First-principles data

Calculations on an O vacancy with added NH near the a-HfO2/a-In2O3 interface (6.5 Å into the amorphous In2O3 from interface 1) with TASK (remark: one site in one model; shallow levels aren't counted; the passivant doesn't stay bonded at the defect) yield a stable defect charge at EF − EV = 0, with EV that of a-In2O3 of 2 e and an equilibrium defect charge in the n-type limit, EF = EC of amorphous In2O3 of 0.00 e.